{"compound": "Ga8SnGeO16", "space_group": "P-1", "system": "-3% biaxial strain in the (010) plane", "method": "MACE-MPA-0+D3(BJ) (machine-learned potential)", "strain energy Es [meV per atom]": 17.38, "average in-plane stress (σxx + σyy)/2 (tensile > 0) [GPa]": -8.143}